{"compound": "defect complex of C_O and H near the interface of amorphous HfO2 on amorphous In2O3", "system": "2.3 Å deep in a-In2O3, measured from interface 1", "method": "r²SCAN", "remark": "one site in one model; includes a wider rearrangement of the stack; an unsure charge correction; the passivant doesn't stay bonded at the defect; its depth differs with its charge; not checked against measurements", "passivation energy with respect to molecular H2 for E_F at midgap of amorphous In2O3 (exothermic < 0) [eV]": -1.17}
{"compound": "an O vacancy with added H near the interface of HfSiO4 on Si(001)", "system": "0.4 Å into the amorphous HfSiO4 from interface 1, the upper (001) face of Si against HfSiO4", "method": "r²SCAN", "remark": "one site in one model; not checked against measurements", "defect passivation energy with chemical potentials set by H2 molecules (Fermi energy at Si midgap, negative if exothermic) [eV]": -0.25}
{"compound": "N on O's site with added H near the interface of amorphous SiO2 on amorphous InGaZnO4", "system": "6.5 Å into the amorphous InGaZnO4 from interface 1", "method": "HISS", "remark": "one site in one model; includes a wider rearrangement of the stack; an unsure charge correction; the passivant doesn't stay bonded at the defect; not checked against measurements", "passivation energy with respect to molecular H2 for E_F at midgap of amorphous InGaZnO4 (exothermic < 0) [eV]": -2.38}
{"compound": "oxygen-vacancy–hydrogen complex near the interface of an amorphous ZrO2 film on amorphous Al2O3", "system": "1.9 Å deep in a-Al2O3, measured from interface 1", "method": "HSE06", "remark": "one site in one model; a lower structure may be missing; the passivant doesn't stay bonded at the defect; includes a wider rearrangement of the stack; not checked against measurements", "passivation energy with respect to molecular H2 for E_F at midgap of amorphous ZrO2 (exothermic < 0) [eV]": -0.47}
{"compound": "defect complex of C_O and H near the interface of amorphous Al2O3 on amorphous In3GaZn2O8", "system": "0.3 Å deep in a-Al2O3, measured from interface 1", "method": "HSE06", "remark": "one site in one model; includes a wider rearrangement of the stack; an unsure charge correction; the passivant doesn't stay bonded at the defect; not checked against measurements", "passivation energy with respect to molecular H2 for E_F at midgap of amorphous In3GaZn2O8 (exothermic < 0) [eV]": -2.07}
{"compound": "an O vacancy with added 2 H near the interface of Al2O3 on As-terminated GaAs(001)", "system": "1.8 Å into the amorphous Al2O3 from interface 1, the upper As-terminated (001) face of GaAs against Al2O3", "method": "r²SCAN", "remark": "one site in one model; not checked against measurements", "E_pass (vs. H2 molecules, E_F at GaAs midgap, exothermic if negative) [eV]": -0.41}
{"compound": "Mg on Ga's site with added H near the interface of Si3N4 on the polar faces of GaN", "system": "3.2 Å inside GaN from interface 1, Si3N4/GaN on the (0001) Ga face", "method": "HSE06", "remark": "one site in one model; its depth differs with its charge; not checked against measurements", "E_pass (vs. H2 molecules, E_F at GaN midgap, exothermic if negative) [eV]": -1.42}
{"compound": "O vacancy with added 2 H near the interface of SiO2 on Si(001) (model 2)", "system": "1.4 Å deep in a-SiO2, measured from interface 1", "method": "HSE06", "remark": "one site in one model; not checked against measurements", "defect passivation energy with chemical potentials set by H2 molecules (Fermi energy at Si midgap, negative if exothermic) [eV]": -0.50}
{"compound": "V_As–H complex near the pseudomorphic In0.5Ga0.5As/InP(001) interface", "system": "depth in In0.5Ga0.5As = 0.8 Å, relative to interface 1", "method": "HISS", "remark": "one site in one model; not checked against measurements", "E_pass (vs. H2 molecules, E_F at In0.5Ga0.5As midgap, exothermic if negative) [eV]": -0.21}
{"compound": "Si on Ga's site with added H near the interface of amorphous SiO2 on β-Ga2O3(-201)", "system": "2.5 Å into the β-Ga2O3 from interface 1", "method": "HISS", "remark": "one site in one model; its depth differs with its charge; not checked against measurements", "passivation reaction energy (negative if exothermic) exchanging atoms with H2 molecules (Fermi level at mid-gap of β-Ga2O3) [eV]": -1.39}
{"compound": "H-containing S_Si complex near the interface of HfO2/SiO2 on Si0.75Ge0.25(001) coherently strained to Si", "system": "depth 2.5 Å in Si0.75Ge0.25 from interface 1, upper Si0.75Ge0.25(001)/SiO2 interface", "method": "HSE06", "remark": "one site in one model; includes a wider rearrangement of the stack; not checked against measurements", "E_pass (vs. H2 molecules, E_F at Si0.75Ge0.25 midgap, exothermic if negative) [eV]": -0.53}
{"compound": "O vacancy with added H near the amorphous HfO2/amorphous SiO2 interface (model 2)", "system": "1.0 Å deep in a-HfO2, measured from interface 1", "method": "r²SCAN", "remark": "one site in one model; a lower structure may be missing; not checked against measurements", "passivation energy with respect to molecular H2 for E_F at midgap of amorphous HfO2 (exothermic < 0) [eV]": -0.81}
{"compound": "an O vacancy with added H near the interface of SiO2 on the polar faces of 4H-SiC", "system": "3.1 Å into the amorphous SiO2 from interface 1, the Si face, (0001), of 4H-SiC against SiO2", "method": "r²SCAN", "remark": "one site in one model; not checked against measurements", "passivation reaction energy E_r w.r.t. H2 molecules, with the Fermi energy at the centre of the 4H-SiC band gap (negative values exothermic) [eV]": -0.25}
{"compound": "Si vacancy with added H near the interface of pseudomorphic Si0.75Ge0.25 on Si(001)", "system": "3.4 angstroms inside the silicon from interface 1", "method": "HSE06", "remark": "one site in one model; a nearby site is lower; a lower state of another sort isn't counted; not checked against measurements", "E_pass (vs. H2 molecules, E_F at Si0.75Ge0.25 midgap, exothermic if negative) [eV]": -0.80}
{"compound": "a Se vacancy with added 2 H near the interface of amorphous Al2O3 on monolayer WSe2", "system": "1.6 Å into the monolayer WSe2 from interface 1", "method": "HSE06+D3(BJ)", "remark": "one site in one model; includes a wider rearrangement of the stack; not checked against measurements", "passivation ΔE referenced to molecular H2, midgap Fermi level of single-layer WSe2, negative if exothermic [eV]": -1.08}
{"compound": "substitutional P on the Si site with added H near the HfO2/Si(001) interface", "system": "3.1 Å beneath the top (001) surface of Si in contact with HfO2, interface 1", "method": "HSE06", "remark": "one site in one model; its depth differs with its charge; not checked against measurements", "defect passivation energy with chemical potentials set by H2 molecules (Fermi energy at Si midgap, negative if exothermic) [eV]": -0.48}
{"compound": "vacant N site with H introduced at the defect near the boundary between Si3N4 and (001)-oriented Si", "system": "0.3 Å deep in a-Si3N4, measured from interface 1", "method": "HSE06", "remark": "one site in one model; the defect moves or rebonds away from this site; the passivant doesn't stay bonded at the defect; includes a wider rearrangement of the stack; not checked against measurements", "defect passivation energy with chemical potentials set by H2 molecules (Fermi energy at Si midgap, negative if exothermic) [eV]": 0.44}
{"compound": "C on O's site with added H near the interface of amorphous Al2O3 on amorphous InGaZn4O7", "system": "0.3 Å into the amorphous Al2O3 from interface 1", "method": "HSE06", "remark": "one site in one model; includes a wider rearrangement of the stack; its depth differs with its charge; the passivant doesn't stay bonded at the defect; a nearby site is lower; a lower state of another sort isn't counted; an unsure charge correction; not checked against measurements", "passivation energy with respect to molecular H2 for E_F at midgap of amorphous InGaZn4O7 (exothermic < 0) [eV]": -1.34}
{"compound": "Fe on Ga's site with added H near the interface of amorphous HfO2 on amorphous InGaZnO4", "system": "2.9 Å into the amorphous InGaZnO4 from interface 1", "method": "HSE06", "remark": "one site in one model; not checked against measurements", "passivation energy with respect to molecular H2 for E_F at midgap of amorphous InGaZnO4 (exothermic < 0) [eV]": -2.12}